Calculations on a neutral Rb vacancy (site 2 of 3) in Rb3BiF6 (space group R3) (30-atom cell) with r2SCAN+rVV10 yield a net spin magnetisation per cell of 1 Bohr magnetons and a largest local magnetic moment (spin contribution) of 0.175 Bohr magnetons.
With optPBE-vdW, we obtain for a Cd substitutional on In (site 1 of 2) in CsLaIn$_2$I$_6$ (space group #146) (with 25% cadmium) a net spin magnetisation per cell of 1 Bohr magnetons and a largest local magnetic moment (spin contribution) of 0.287 Bohr magnetons.